According to ωB97M-V without VV10//ωB97X-D3(BJ), gaseous GeMe3(O2CH) (name: (formato)trimethylgermane) (remark: not checked against measurements) has a mean static electronic polarisability of 12.8 Å^3.
At the ωB97M-V without VV10//ωB97X-D3(BJ) level, gaseous LiI (name: lithium iodide) (remark: not checked against measurements) shows a mean static electronic polarisability of 7.70 Å^3.
According to ωB97M-V without VV10//ωB97X-D3(BJ), gaseous Ge(allyl)Me3 (name: (allyl)trimethylgermane) (remark: not checked against measurements) has a mean static electronic polarisability of 16.1 Å^3.
At the ωB97M-V without VV10//ωB97X-D3(BJ) level, gaseous OsI2 (name: osmium diiodide) (remark: not checked against measurements) shows a mean static electronic polarisability of 17.7 Å^3.
According to ωB97M-V without VV10//ωB97X-D3(BJ), gaseous GaH2(OiPr) (name: dihydrido(isopropoxo)gallium) (remark: not checked against measurements) has a mean static electronic polarisability of 10.9 Å^3.
At the ωB97M-V without VV10//ωB97X-D3(BJ) level, gaseous SnH(SiH3) (name: hydrido(silyl)tin) (remark: not checked against measurements) shows a mean static electronic polarisability of 12.2 Å^3.
At the ωB97M-V without VV10//ωB97X-D3(BJ) level, gaseous GeMeF2 (name: difluoro(methyl)germanium) (remark: not checked against measurements) shows a mean static electronic polarisability of 6.64 Å^3.
According to ωB97M-V without VV10//ωB97X-D3(BJ), gaseous ScCl3(C2H4) (name: trichloro(ethylene)scandium) (remark: not checked against measurements) has a mean static electronic polarisability of 14.9 Å^3.
According to ωB97M-V without VV10//ωB97X-D3(BJ), gaseous InCl2(NEtMe) (name: dichloro(ethylmethylamido)indium) (remark: not checked against measurements) has a mean static electronic polarisability of 16.4 Å^3.
At the ωB97M-V without VV10//ωB97X-D3(BJ) level, gaseous SiF3(NH2) (name: aminotrifluorosilane) (remark: not checked against measurements) shows a mean static electronic polarisability of 4.69 Å^3.
According to ωB97M-V without VV10//ωB97X-D3(BJ), gaseous HOI (name: hypoiodous acid) (remark: not checked against measurements) has a mean static electronic polarisability of 5.94 Å^3.
According to ωB97M-V without VV10//ωB97X-D3(BJ), gaseous AlMe(SiH3) (name: methyl(silyl)aluminium) (remark: not checked against measurements) has a mean static electronic polarisability of 13.5 Å^3.
According to ωB97M-V without VV10//ωB97X-D3(BJ), gaseous MnCl2 (name: manganese dichloride) (remark: not checked against measurements) has a mean static electronic polarisability of 8.24 Å^3.
According to ωB97M-V without VV10//ωB97X-D3(BJ), gaseous WF3(OH) (name: trifluoro(hydroxo)tungsten) (remark: not checked against measurements) has a mean static electronic polarisability of 7.14 Å^3.
According to ωB97M-V without VV10//ωB97X-D3(BJ), gaseous Hf(OiPr)2 (name: diisopropoxohafnium) (remark: not checked against measurements) has a mean static electronic polarisability of 23.5 Å^3.
At the ωB97M-V without VV10//ωB97X-D3(BJ) level, gaseous Al(hfac) (name: (hexafluoroacetylacetonato)aluminium) (remark: not checked against measurements) shows a mean static electronic polarisability of 16.7 Å^3.
According to ωB97M-V without VV10//ωB97X-D3(BJ), gaseous YH3 (name: yttrium trihydride) (remark: not checked against measurements) has a mean static electronic polarisability of 7.70 Å^3.
According to ωB97M-V without VV10//ωB97X-D3(BJ), gaseous AuMe(NH3) (name: ammine(methyl)gold) (remark: not checked against measurements) has a mean static electronic polarisability of 9.30 Å^3.
According to ωB97M-V without VV10//ωB97X-D3(BJ), gaseous HfHCl (name: chlorohydridohafnium) (remark: not checked against measurements; spin-contaminated) has a mean static electronic polarisability of 11.9 Å^3.
At the ωB97M-V without VV10//ωB97X-D3(BJ) level, gaseous SiMe3I (name: iodotrimethylsilane) (remark: not checked against measurements) shows a mean static electronic polarisability of 14.8 Å^3.
At the ωB97M-V without VV10//ωB97X-D3(BJ) level, gaseous S2 (name: disulfur) (remark: not checked against measurements) shows a mean static electronic polarisability of 6.11 Å^3.
At the ωB97M-V without VV10//ωB97X-D3(BJ) level, gaseous TeF3 (name: tellurium trifluoride) (remark: not checked against measurements) shows a mean static electronic polarisability of 5.75 Å^3.
According to ωB97M-V without VV10//ωB97X-D3(BJ), gaseous Ta(NEtMe) (name: (ethylmethylamido)tantalum) (remark: not checked against measurements) has a mean static electronic polarisability of 19.2 Å^3.
At the ωB97M-V without VV10//ωB97X-D3(BJ) level, gaseous SiCl3(dmp) (name: trichloro(3-dimethylaminopropyl)silane) (remark: not checked against measurements) shows a mean static electronic polarisability of 20.0 Å^3.
At the ωB97M-V without VV10//ωB97X-D3(BJ) level, gaseous Zn(OEt) (name: ethoxozinc) (remark: not checked against measurements) shows a mean static electronic polarisability of 9.75 Å^3.
According to ωB97M-V without VV10//ωB97X-D3(BJ), gaseous AsH2Br (name: bromoarsine) (remark: not checked against measurements) has a mean static electronic polarisability of 8.31 Å^3.
At the ωB97M-V without VV10//ωB97X-D3(BJ) level, gaseous MoBr2 (name: molybdenum dibromide) (remark: not checked against measurements) shows a mean static electronic polarisability of 13.2 Å^3.
According to ωB97M-V without VV10//ωB97X-D3(BJ), gaseous AsOF2 (name: difluorooxoarsenic) (remark: not checked against measurements) has a mean static electronic polarisability of 5.45 Å^3.
According to ωB97M-V without VV10//ωB97X-D3(BJ), gaseous FeOF2 (name: difluorooxoiron) (remark: not checked against measurements) has a mean static electronic polarisability of 4.80 Å^3.
At the ωB97M-V without VV10//ωB97X-D3(BJ) level, gaseous SeH(tBu) (name: (tert-butyl)hydridoselenium) (remark: not checked against measurements) shows a mean static electronic polarisability of 12.1 Å^3.
According to ωB97M-V without VV10//ωB97X-D3(BJ), gaseous ZrOF2 (name: difluorooxozirconium) (remark: not checked against measurements) has a mean static electronic polarisability of 5.28 Å^3.
According to ωB97M-V without VV10//ωB97X-D3(BJ), gaseous GeH(NH2)2 (name: diamidohydridogermanium) (remark: not checked against measurements) has a mean static electronic polarisability of 8.42 Å^3.